At the r²SCAN level, anti-ReO3 Cu3N shows an energy separation ΔE to the next valence band of 0.00 eV. According to r2SCAN+rVV10, Sc2GeTe4 (space group C2/m) has an energy separation ΔE to the next valence band of 0.18 eV. According to r²SCAN, LiY(CO3)2 (space group C2/c) has an energy separation ΔE to the next valence band of 0.18 eV. According to r²SCAN, BaAl2Si3O4N4 (space group Cmc21) has an energy separation ΔE to the next valence band of 0.00 eV. According to r²SCAN, RbAg2Be2F7 (space group R32) has an energy separation ΔE to the next valence band of 0.00 eV. According to r2SCAN+rVV10, LiTlHgS2 (space group C2/m) has an energy separation ΔE to the next valence band of 0.16 eV. At the r2SCAN+rVV10 level, H3O2 (space group C2/c) shows an energy separation ΔE to the next valence band of 0.09 eV. According to r²SCAN, RbAgCrO4 (space group P31c) has an energy separation ΔE to the next valence band of 0.00 eV.